crystal  symmetry  method  average of the 12 shortest interatomic distances from the Mg site [Å]
Cr3Mg4Al4  Cm  r²SCAN  2.919